Crystal, System, Functional, Remark, Result
amorphous Ga-Zn oxide (Ga:Zn = 1:5), "Zn atom (neighbours O at 1.96, 1.96 and 2.05 Å; H at 1.68 Å; nearest metal Zn at 2.61 Å; 1.68 Å from the defect) at an O vacancy holding one H (charge -1; as H on metal; the missing O was bonded to 4 Zn; nearest metals Zn at 1.6 Å, Zn at 1.7 Å, Zn at 1.7 Å, Zn at 2.2 Å and Zn at 3.5 Å)", r2SCAN, "such values missed their lab check; a learned potential made the glass; metals trap two of the electrons, and in HSE06 such forms are almost never as stable as charge +1", electric quadrupole interaction constant C_Q(⁶⁷Zn) -21.2 MHz; quadrupolar asymmetry 0.78
a-GaZnO (Ga:Zn = 1:1), "Zn atom (bonded to 4 O at 1.94 to 2.01 Å), quenched, defect-free, sample ID 7", r2SCAN with semicore states, such values missed their lab check; a learned potential made the glass, electric quadrupole interaction constant C_Q(⁶⁷Zn) 11.3 MHz
amorphous In-Zn oxide (In:Zn = 1:3), "Zn atom (bonded to 4 O at 1.90 to 2.05 Å) (the higher in coupling of 2 such), defect-free, quenched sample 6", r2SCAN with semicore states, such values missed their lab check; a learned potential made the glass, electric quadrupole interaction constant C_Q(⁶⁷Zn) 21.9 MHz
a-In–Ga–Zn–O with cation ratio In:Ga:Zn = 2:1:3, "Zn atom (bonded to 4 O; 2.52 Å from the defect) at an O vacancy holding one H (charge +1; as H on metal; the missing O was bonded to 2 In and 2 Zn; nearest metals Zn at 2.0 Å, In at 2.1 Å, In at 2.4 Å, Zn at 2.5 Å and Zn at 3.5 Å)", r2SCAN, such values missed their lab check; a learned potential made the glass, electric quadrupole interaction constant C_Q(⁶⁷Zn) 27.5 MHz; quadrupolar asymmetry 0.30
amorphous Ga-Zn oxide (Ga:Zn = 2:1), "Zn atom (bonded to 4 O; 3.38 Å from the defect) at an O vacancy with two H 3.4 and 5.8 Å away (charge +2; as one H on metal and a hydroxyl; the missing O was bonded to 2 Ga and 1 Zn; the metals nearest to the vacant site are Ga at 1.7 Å, Ga at 2.0 Å, Zn at 2.2 Å, Ga at 3.3 Å and Zn at 3.4 Å)", r2SCAN, such values missed their lab check; a learned potential made the glass; includes a lasting rearrangement of the glass, electric quadrupole interaction constant C_Q(⁶⁷Zn) 14.7 MHz; quadrupolar asymmetry 0.10
a-InZnO (In:Zn = 1:2), "Zn atom (bonded to 4 O; 3.18 Å from the defect) at interstitial H (charge +1; as a hydroxyl; nearest metals Zn at 2.4 Å, Zn at 2.5 Å, In at 2.7 Å, In at 2.7 Å and Zn at 3.0 Å)", LAK on r2SCAN geometries, such values missed their lab check; a learned potential made the glass, electric quadrupole interaction constant C_Q(⁶⁷Zn) -23.0 MHz
a-InZnO (In:Zn = 1:5), "Zn atom (bonded to 4 O; 2.41 Å from the defect) at interstitial H (charge -1; as a hydroxyl; nearest metals Zn at 2.4 Å, Zn at 2.6 Å, Zn at 2.7 Å, Zn at 2.9 Å and Zn at 3.0 Å)", r2SCAN, "such values missed their lab check; a learned potential made the glass; it may ionize in a larger cell; metals trap two of the electrons, and in HSE06 such forms are almost never as stable as charge +1", electric quadrupole interaction constant C_Q(⁶⁷Zn) 16.5 MHz; quadrupolar asymmetry 0.80
a-In–Ga–Zn–O with cation ratio In:Ga:Zn = 1:3:6, "Zn atom (bonded to 4 O at 1.94 to 2.06 Å), quenched, defect-free, sample ID 6", r2SCAN with semicore states, such values missed their lab check; a learned potential made the glass, electric quadrupole interaction constant C_Q(⁶⁷Zn) 27.9 MHz
amorphous Ga-Zn oxide (Ga:Zn = 1:2), "Zn atom (bonded to 4 O; 3.53 Å from the defect) at an O vacancy (charge 0; the missing O was bonded to 2 Ga and 2 Zn; nearest metals Ga at 1.5 Å, Zn at 1.5 Å, Ga at 1.9 Å, Zn at 2.9 Å and Ga at 3.5 Å)", HSE06 on r2SCAN geometries, such values missed their lab check; a learned potential made the glass, electric quadrupole interaction constant C_Q(⁶⁷Zn) 36.3 MHz
a-InZnO (In:Zn = 1:1), "Zn atom (bonded to 4 O; 2.41 Å from the defect) at an O vacancy with one H 3.4 Å away (charge -1; as H on metal; the missing O was bonded to 3 In and 1 Zn; the metals nearest to the vacant site are Zn at 1.6 Å, In at 1.9 Å, In at 1.9 Å, In at 2.8 Å and In at 3.4 Å)", r2SCAN, "such values missed their lab check; a learned potential made the glass; it may ionize in a larger cell; metals trap two of the electrons, and in HSE06 such forms are almost never as stable as charge +1", electric quadrupole interaction constant C_Q(⁶⁷Zn) -18.9 MHz; quadrupolar asymmetry 0.39
a-In–Ga–Zn–O with cation ratio In:Ga:Zn = 1:1:4, "Zn atom (bonded to 4 O at 1.93 to 1.98 Å), quenched, defect-free, sample ID 6", LAK on r2SCAN geometries, such values missed their lab check; a learned potential made the glass, electric quadrupole interaction constant C_Q(⁶⁷Zn) 11.8 MHz
a-In–Ga–Zn–O with cation ratio In:Ga:Zn = 2:1:2, "Zn atom (bonded to 4 O; 2.42 Å from the defect) at interstitial H (charge -1; as H on metal; nearest metals In at 1.8 Å, In at 2.0 Å, Zn at 2.4 Å, Zn at 2.7 Å and In at 3.2 Å)", LAK on r2SCAN geometries, such values missed their lab check; a learned potential made the glass; usually not the lowest form at this charge, electric quadrupole interaction constant C_Q(⁶⁷Zn) -16.4 MHz
a-In–Ga–Zn–O with cation ratio In:Ga:Zn = 1:1:2, "Zn atom (bonded to 4 O; to 5 O without the defect; 2.33 Å from the defect) at an O vacancy (charge +2; the missing O was bonded to 1 Ga and 3 Zn; nearest metals Zn at 2.1 Å, Zn at 2.3 Å, Ga at 2.9 Å, Zn at 2.9 Å and Zn at 3.4 Å)", r2SCAN, such values missed their lab check; a learned potential made the glass, electric quadrupole interaction constant C_Q(⁶⁷Zn) -16.3 MHz; quadrupolar asymmetry 0.89
amorphous In-Ga-Zn oxide (In:Ga:Zn = 10:1:1), "Zn atom (bonded to 4 O; 3.94 Å from the defect) at interstitial H (charge -1; as a hydroxyl; nearest metals In at 2.4 Å, In at 2.7 Å, In at 2.8 Å, Ga at 2.9 Å and In at 3.4 Å)", r2SCAN, "such values missed their lab check; a learned potential made the glass; the structure isn't a minimum in HSE06; it may ionize in a larger cell; metals trap two of the electrons, and in HSE06 such forms are almost never as stable as charge +1; includes a lasting rearrangement of the glass", electric quadrupole interaction constant C_Q(⁶⁷Zn) 28.3 MHz; quadrupolar asymmetry 0.23